Computed values

Calculations on langasite-type STGS with B3LYP yield an energy of formation of -2.92 eV/atom.